DFT results

1. ordered Hf₀.₅Zr₀.₅O₂ (Pc), (Y_{Zr} + La_{Zr}) complex, polar orthorhombic phase, Hf and Zr in alternate (001) planes, charge -1, spin 1/2, about C1 symmetry, nucleus: O with 1 Hf at 2.06 Å, 1 O at 2.12 Å, 1 Y at 2.23 Å and 1 La at 2.29 Å, with the most spin: HSE06 (remark: this charge is never the stable one) atomic p spin population ρp (PAW sphere) 0.476 electrons
2. aluminum nitride (AlN), (Sc_{Al} + Mg_{Al}) complex, charge 0, spin 1/2, about Cs symmetry, nucleus: N with 2 Al at 1.84 Å, 1 Mg at 1.99 Å and 1 Sc at 2.05 Å, 3.22 Å from the atom with the most spin: HSE06 atomic p spin population ρp (PAW sphere) 0.055 electrons
3. monoclinic HfO2 (P21/c), W on Hf's site next to interstitial H, charge -1, spin 1, about C1 symmetry, nucleus: O with 3 Hf at 2.07 to 2.16 Å and 1 W at 2.67 Å, 2.67 Å from the atom with the most spin: HSE06 atomic p spin population ρp (PAW sphere) 0.030 electrons